{"compound": "bare Ir(111)", "system": "reaction W(CO)6 → W(CO)5* + CO* (dissociative adsorption), 1.02 nm² cell", "method": "rev-vdW-DF2//r2SCAN+rVV10", "remark": "not checked against measurements", "reaction energy at the most stable site found, from separated reactants to product [eV]": -3.36}
{"compound": "dissociation of adsorbed SiHCl3 into adsorbed SiHCl2 and adsorbed Cl on Ni-terminated δ-Ni2Si(100), axes ordered b < a < c, at a CH2CHCH2 precoverage of 2.9 nm⁻²", "system": "1.05 nm² surface supercell", "method": "RPBE//rev-vdW-DF2", "remark": "not checked against measurements; the layer rearranges into a higher form than its reference, and a lower one may exist; a pose with a barely broken bond is lower; an adsorbed state may be short-lived", "surface reaction energy ΔE, each adsorbate in its own cell [eV]": -0.43}
{"compound": "reaction AlCpI* → AlI* + (Cp)* on Al-terminated D023-ZrAl3(110)", "method": "RPBE//rev-vdW-DF2", "remark": "this method puts whole depositions too far uphill", "surface reaction energy ΔE, each adsorbate in its own cell [eV]": 0.08}
{"compound": "MoSi2(110) surface step SiHBr2(a) → SiHBr(a) + Br(a) (tetragonal phase, Mo/Si-terminated)", "method": "rev-vdW-DF2", "remark": "not checked against measurements", "surface reaction energy ΔE, each adsorbate in its own cell [eV]": -0.05}